DFT results

Crystal, Case, Functional, Remark, Result
slab of Si(111) whose top-layer atoms are each capped with one H, "etch step (*Si)SiH2(OH) + HCl(g) → *SiH + SiH2Cl(OH)(g) (HCl breaking the last Si-Si back bond), 1.15 nm² cell", transition-state theory on r2SCAN+rVV10, this method missed its lab check on barriers, log10 of the rate of passage through the TS in s⁻¹ per free site from the gas-phase reactant at 1 Torr and 25 °C -15.9; log10 of the rate of passage through the TS in s⁻¹ per free site from the gas-phase reactant at 1 Torr and 250 °C -8.2; log10 of the rate of passage through the TS in s⁻¹ per free site from the gas-phase reactant at 1 Torr and 600 °C -3.9; log10 of the elementary-step rate constant in s⁻¹ from the adsorbed state at T = 25 °C -11.0; log10 of the elementary-step rate constant in s⁻¹ from the adsorbed state at T = 250 °C -1.3; log10 of the elementary-step rate constant in s⁻¹ from the adsorbed state at T = 600 °C 3.8
F-terminated α-cristobalite SiO₂(101) (4.9 F nm⁻²), "etch step (*O)3SiF + CF4(g) → (*O)2SiF2 + *OCF3 (CF4 breaking the Si-O back bond), 1.63 nm² cell", transition-state theory on rev-vdW-DF2//r2SCAN+rVV10, r2SCAN+rVV10 missed its lab check on barriers, log10 of the rate of passage through the TS in s⁻¹ per free site from the gas-phase reactant at 1 Torr and 25 °C -49.9; log10 of the rate of passage through the TS in s⁻¹ per free site from the gas-phase reactant at 1 Torr and 250 °C -27.5; log10 of the rate of passage through the TS in s⁻¹ per free site from the gas-phase reactant at 1 Torr and 600 °C -15.3; log10 of the elementary-step rate constant in s⁻¹ from the adsorbed state at T = 25 °C -42.3; log10 of the elementary-step rate constant in s⁻¹ from the adsorbed state at T = 250 °C -19.1